Task: estimate the r²SCAN+rVV10 result for C18H14ClNO2 (space group P21).
Answer: electron effective mass mn* (density of states) 13 mₑ, effective conduction band density of states (300 K) 1.2e+21 per cm³, energy separation between the two lowest conduction bands 0.00 eV, mh* 8.6 mₑ, valence-band density-of-states effective mass 9.5 mₑ and effective density of states for holes at T = 300 K 7.4e+20 per cm³

Task: estimate the DFT-HSE06 result for RbCuMgF6 (space group Imma).
Answer: calculated E_gap 3.66 eV